First-principles data

| compound | space group | system | method | result |
|---|---|---|---|---|
| hollandite-type Ru$_{6}$BaO$_{12}$(100) surface | - | - | r²SCAN | H adsorption energy (r2SCAN) -1.13 eV; r2SCAN-calculated adsorption energy E$_{ads}$ for CO -2.566 eV; r2SCAN adsorption energy of H relative to that of CO 1.44 eV |
| Zr-Co-Ga compound Zr$_{2}$Co$_{3}$Ga | P6$_{3}$/mmc | (10$\bar{1}$2)-oriented surface | r²SCAN | F adsorption energy (r2SCAN) -2.461 eV |
| barium tin oxide (Ba$_{3}$Sn$_{2}$O$_{7}$) | I4/mmm | (001)-oriented surface | r²SCAN | specific surface energy 0.54 J/m² |
| barium palladium silicide (BaPd$_{3}$Si) | Imma | (101)-oriented surface | r2SCAN+rVV10 | workfunction 2.54 eV |
| silver cadmium antimonide (AgCdSb) | F$\bar{4}$3m | (331)-oriented surface | r2SCAN+rVV10 | specific surface energy 0.74 J/m² |
| LiSb$_{2}$P$_{3}$O$_{12}$ | P2$_{1}$/c | - | r2SCAN+rVV10 | net magnetization 0.00 μ_B/atom |
| yttrium zirconium nitride (YZr$_{4}$N$_{5}$) | R$\bar{3}$m | - | r²SCAN | G 156 GPa; E-modulus 385 GPa |
| zirconium nitride (Zr$_{6}$N) | P$\bar{3}$m1 | (01$\bar{1}$3)-oriented surface | r²SCAN | workfunction 3.76 eV |
| BaCuBi | P63/mmc | compare: mixture | LDA against the same mixture relaxed again | formation energy with respect to competing phases (LDA) 73 meV/atom |
| stannite CZSiS | I$\bar{4}$2m | - | r²SCAN | ΔE$_{f}$ -0.68 eV/atom |
| Zr$_{4}$PTe$_{5}$ | C2/m | - | r²SCAN | bulk modulus B 54 GPa |
| ScGa2 | Cmmm | - | r²SCAN | ΔE$_{f}$ -0.57 eV/atom |
| neodymium gold antimonide (Nd$_{3}$Au$_{3}$Sb$_{4}$) | I$\bar{4}$3d | (100)-oriented surface | r²SCAN | r²SCAN adsorption energy E$_{ads}$ of molecularly adsorbed CH$_{4}$ -0.32 eV |
| magnesium aluminum oxide (MgAl$_{10}$O$_{16}$) | R3m | - | HSE | density 3.65 g/cm³; energy relative to competing phases 28 meV/atom |
| Hf3Pd2PtGa3 | P-6 | - | a learned potential, on slabs that it relaxed and DFT didn't | weighted surface energy ⟨γ⟩ from the Wulff construction (slabs optimised with an ML potential, not with DFT) 2.09 J/m²; surface area share of the dominant form in the equilibrium morphology (slabs relaxed by ML potential, not DFT) 49 %; flatness of the Wulff construction from slabs optimized with a machine-learned interatomic potential and not with DFT 1.04; equilibrium crystal shape (ECS) elongation from MLFF-relaxed slabs without DFT relaxation 1; Wulff shape sphericity (MLIP-relaxed slabs, no DFT relaxation) 0.96 |
| PbBe$_{2}$GeP$_{4}$(001) surface | I$\bar{4}$ | - | r²SCAN | specific surface energy 0.85 J/m² |